Simulation summary

K2Ni4O7 (space group No. 162) by r²SCAN => largest spin moment on one atom 1.750 μB
W6Mo (space group R-3), +3% biaxial strain in the (0001) plane by r²SCAN => lattice constant a 12.23 Å, lattice constant c 2.685 Å, density 17.18 g/cm³, mean distance to the nearest neighbour 2.685 Å, shortest distance from W to its first shell of neighbours 2.685 Å, longest distance from W to its first shell of neighbours 2.818 Å
MnCo2P2O8 (space group No. 14) by r²SCAN => net magnetic moment 0.00 μB per atom
ordered Ge0.375Si0.625 (space group No. 35) by GW (G₀W₀@PBE) => theoretical band gap 0.81 eV